According to DFT (LDA), an SnS-type monolayer of SnSiSe2 (Si and Se above, Sn and Se below) (polar initial guess, then relaxed) (remark: not checked against measurements; another form is lower than the polar one) has a mean effective charge of a metal cation over its polar off-centre shift of 5.3 e.